compound & symmetry & case & functional & result \\
\hline
CaNiIn$_{2}$ & Cmcm & (0 0 1) facet, t$_{film}$ = 3.8 Å & DFT-PBEsol & DOS near E$_{F}$ (about ±0.2 eV) 1.127 states/eV per atom \\
ScAgGe & P$\bar{6}$m2 & (11$\bar{2}$0) facet, t$_{film}$ = 4.3 Å & DFT-HSE06 & DOS near E$_{F}$ (about ±0.2 eV) 0.456 states/eV per atom \\
Sc$_{5}$Co$_{4}$Ga & P4/mmm & - & DFT-r2SCAN & DOS near E$_{F}$ (about ±0.2 eV) 0.382 states/eV per atom; largest single-site spin moment (m$_{max}$) 1.134 μB \\
Hf$_{3}$Pd$_{2}$In$_{3}$ & P$\bar{6}$2m & (10$\bar{1}$0) facet, t$_{film}$ = 19.3 Å & AM05 & DOS near E$_{F}$ (about ±0.2 eV) 0.709 states/eV per atom \\
NiCu$_{3}$ & P$\bar{6}$m2 & (11$\bar{2}$0) facet, t$_{film}$ = 5.0 Å & DFT-r2SCAN & DOS near E$_{F}$ (about ±0.2 eV) 0.474 states/eV per atom; near-E$_{F}$ spin polarization -27.18 %; largest single-site spin moment (m$_{max}$) 0.673 μB \\
YHf$_{2}$N$_{3}$ & - & thin film exposing the (11$\bar{2}$0) face, thickness: approx. 10 Å, indexing: ordered cell & DFT-HSE06 & DOS near E$_{F}$ (about ±0.2 eV) 0.299 states/eV per atom \\
YSc$_{3}$Ni$_{4}$ & R$\bar{3}$m & (10$\bar{1}$0) facet, t$_{film}$ = 5.1 Å & DFT-r2SCAN & DOS near E$_{F}$ (about ±0.2 eV) 0.799 states/eV per atom \\
MnFe$_{4}$Co & P3m1 & - & DFT-r2SCAN & DOS near E$_{F}$ (about ±0.2 eV) 1.205 states/eV per atom; polycrystalline shear modulus in the Voigt-Reuss-Hill approximation 183.4 GPa; Hill-averaged Young's modulus 460.7 GPa; elastic stiffness coefficient c$_{11}$ 570.3 GPa; elastic stiffness coefficient c$_{12}$ 202.7 GPa; elastic stiffness coefficient c$_{13}$ 164.2 GPa \\